Simulation summary

Within r2SCAN with HSE06 band edges, an O(F) center in Mg₃(BO₃)F₃ (P6₃/m, hexagonal) (remark: further charges may be stable) is found to have an emission linewidth at 300 K for electron capture by the 0 charge state of 0.86 eV.